Computed values

optB86b-vdW run on Hf2RhAl3 (space group R-3m), neutral antisite Rh on the Hf sublattice, 24-atom cell, from the pure elements (remark: doubtful: it includes the strain energy of another functional's geometry) finished: formation energy E_f = -0.2 eV